We ran ωB97M-V//ωB97X-D3(BJ) on gaseous FeCpEt (name: (cyclopentadienyl)(ethyl)iron) (remark: not checked against measurements) and found that its electron affinity (adiabatic) is 0.71 eV.

When gaseous AuCl(PMe3) (name: chloro(trimethylphosphine)gold) is calculated with B2GP-PLYP-D3(BJ)//ωB97X-D3(BJ) (remark: not checked against measurements; the ion is at best metastable; a dipole-bound anion wouldn't show in this basis), the adiabatic EA (anion relaxes to weakly associated fragments) is -0.75 eV.

When gaseous TiCl2(NH3) (name: amminedichlorotitanium) is calculated with CCSD(T)//ωB97X-D3(BJ) (remark: not checked against measurements; a ground state's spin is unsure), the electron affinity (adiabatic) is 0.50 eV and the VDE (anion) is 0.56 eV.

We ran B2GP-PLYP-D3(BJ)//ωB97X-D3(BJ) on gaseous CoCp(PH3) (name: (cyclopentadienyl)(phosphine)cobalt) (remark: not checked against measurements; spin-contaminated; an electronic state is unsure) and found that its electron affinity (adiabatic) is -0.49 eV and its VDE (anion) is -0.16 eV.

We ran ωB97M-V//ωB97X-D3(BJ) on gaseous C6H4F (SMILES Fc1[c]cccc1) (remark: not checked against measurements) and found that its electron affinity (adiabatic) is 1.78 eV.

We ran ωB97M-V//ωB97X-D3(BJ) on gaseous SnF3(NH3) (name: amminetrifluorotin) (remark: not checked against measurements) and found that its adiabatic EA (anion relaxes to weakly associated fragments) is 3.55 eV.

We ran ωB97M-V//ωB97X-D3(BJ) on gaseous CF3CICF3 (remark: not checked against measurements) and found that its electron affinity (adiabatic) is 2.88 eV.

When gaseous CHCl=CHCl (name: (Z)-1,2-dichloroethylene) is calculated with PBE0-D3(BJ)//ωB97X-D3(BJ) (remark: not checked against measurements), the adiabatic electron affinity (anion optimises to a greatly stretched structure) is 0.09 eV and the VDE (anion optimizes to a highly stretched structure) is 2.73 eV.

We ran CCSD(T)//ωB97X-D3(BJ) on gaseous TeO2 (name: tellurium dioxide) and found that its electron affinity (adiabatic) is 2.12 eV.

We ran CCSD(T)//ωB97X-D3(BJ) on gaseous BiF2 (name: bismuth difluoride) (remark: not checked against measurements; a ground state's spin is unsure) and found that its electron affinity (adiabatic) is 1.75 eV and its VDE (anion) is 2.86 eV.

When gaseous Fe(CO)2 (name: dicarbonyliron) is calculated with CCSD(T)//ωB97X-D3(BJ) (remark: not checked against measurements; spin-contaminated; a ground state's spin is unsure), the electron affinity (adiabatic) is 0.84 eV.

We ran B2GP-PLYP-D3(BJ)//ωB97X-D3(BJ) on gaseous FeH(CO)3 (name: tricarbonylhydridoiron) (remark: not checked against measurements; the double hybrid and the other functionals disagree; a ground state's spin is unsure; spin-contaminated) and found that its electron affinity (adiabatic) is 0.75 eV.

We ran B2GP-PLYP-D3(BJ)//ωB97X-D3(BJ) on gaseous AlHEt2 (name: diethylhydridoaluminium) (remark: not checked against measurements; the ion is at best metastable) and found that its electron affinity (adiabatic) is 0.06 eV and its VDE (anion) is 0.75 eV.

We ran CCSD(T)//ωB97X-D3(BJ) on gaseous Nb(O)Me2 (name: dimethyloxoniobium) (remark: not checked against measurements; a ground state's spin is unsure) and found that its electron affinity (adiabatic) is 1.03 eV and its VDE (anion) is 1.44 eV.

We ran B2GP-PLYP-D3(BJ)//ωB97X-D3(BJ) on gaseous Si(GeH3)(OMe)3 (name: (germyl)trimethoxysilane) (remark: not checked against measurements; the ion is at best metastable) and found that its electron affinity (adiabatic) is -0.66 eV and its VDE (anion) is 0.82 eV.

When gaseous Te (name: tellurium atom) is calculated with ωB97M-V//ωB97X-D3(BJ) (remark: not checked against measurements), the electron affinity (adiabatic) is 1.90 eV.

When gaseous IrCp(CO)(PMe3) (name: carbonyl(cyclopentadienyl)(trimethylphosphine)iridium) is calculated with ωB97M-V//ωB97X-D3(BJ) (remark: not checked against measurements; the ion is at best metastable; a dipole-bound anion wouldn't show in this basis), the electron affinity (adiabatic) is -0.53 eV.

When gaseous BHMeCl (name: chloro(methyl)borane) is calculated with r2SCAN-D4//ωB97X-D3(BJ) (remark: not checked against measurements; the ion is at best metastable), the electron affinity (adiabatic) is -0.06 eV and the VDE (anion) is 0.64 eV.

We ran ωB97M-V//ωB97X-D3(BJ) on gaseous InH2(CO) (name: carbonyldihydridoindium) (remark: not checked against measurements) and found that its electron affinity (adiabatic) is 1.39 eV.

We ran PBE0-D3(BJ)//ωB97X-D3(BJ) on gaseous Ru(O2CH)2 (name: bis(formato)ruthenium) (remark: not checked against measurements; a ground state's spin is unsure) and found that its electron affinity (adiabatic) is 1.24 eV and its VDE (anion) is 1.35 eV.

When gaseous CrBr (name: chromium monobromide) is calculated with CCSD(T)//ωB97X-D3(BJ) (remark: not checked against measurements; a ground state's spin is unsure), the electron affinity (adiabatic) is 1.24 eV and the VDE (anion) is 1.43 eV.

We ran ωB97M-V//ωB97X-D3(BJ) on gaseous InMe3(thf) (name: trimethyl(tetrahydrofuran)indium) (remark: not checked against measurements; the ion is at best metastable; a dipole-bound anion wouldn't show in this basis) and found that its adiabatic EA (anion relaxes to weakly associated fragments) is -0.12 eV.

We ran CCSD(T)//ωB97X-D3(BJ) on gaseous CoI(CO)2 (name: dicarbonyliodocobalt) (remark: not checked against measurements) and found that its electron affinity (adiabatic) is 2.13 eV.

When gaseous BMe2(NCO) (name: (isocyanato)dimethylborane) is calculated with r2SCAN-D4//ωB97X-D3(BJ) (remark: not checked against measurements; the ion is at best metastable), the electron affinity (adiabatic) is -0.21 eV and the VDE (anion) is 1.27 eV.

When gaseous WOF (name: fluorooxotungsten) is calculated with ωB97M-V//ωB97X-D3(BJ) (remark: not checked against measurements; a ground state's spin is unsure), the electron affinity (adiabatic) is 1.93 eV and the VDE (anion) is 2.08 eV.

We ran r2SCAN-D4//ωB97X-D3(BJ) on gaseous C2H5I (name: iodoethane) (remark: not checked against measurements) and found that its adiabatic EA (anion relaxes to weakly associated fragments) is 0.97 eV and its negative-ion vertical detachment energy (ion made up of loosely held fragments) is 2.96 eV.

We ran PBE0-D3(BJ)//ωB97X-D3(BJ) on gaseous AlMe2Et (name: ethyldimethylaluminium) (remark: not checked against measurements; the ion is at best metastable) and found that its electron affinity (adiabatic) is 0.02 eV and its VDE (anion) is 0.73 eV.

When gaseous Si(OEt)2 (name: diethoxosilicon) is calculated with ωB97M-V//ωB97X-D3(BJ) (remark: not checked against measurements; more diffuse functions might bind the anion more; the ion is at best metastable), the electron affinity (adiabatic) is -0.31 eV and the VDE (anion) is 0.00 eV.

When gaseous GeH2(PMe3) (name: dihydrido(trimethylphosphine)germanium) is calculated with r2SCAN-D4//ωB97X-D3(BJ) (remark: not checked against measurements; the ion is at best metastable; a dipole-bound anion wouldn't show in this basis), the adiabatic EA (anion relaxes to weakly associated fragments) is -0.14 eV.

When gaseous Fe(allyl)2 (name: bis(allyl)iron) is calculated with B2GP-PLYP-D3(BJ)//ωB97X-D3(BJ) (remark: not checked against measurements; a ground state's spin is unsure), the electron affinity (adiabatic) is 0.19 eV.

We ran r2SCAN-D4//ωB97X-D3(BJ) on gaseous SiMe(CF3) (name: methyl(trifluoromethyl)silicon) (remark: this method's mean absolute error is over its lab check's limit) and found that its electron affinity (adiabatic) is 1.58 eV.

We ran r2SCAN-D4//ωB97X-D3(BJ) on gaseous GeMe2F2 (name: difluorodimethylgermane) (remark: not checked against measurements; the ion is at best metastable; a dipole-bound anion wouldn't show in this basis) and found that its electron affinity (adiabatic) is -0.12 eV.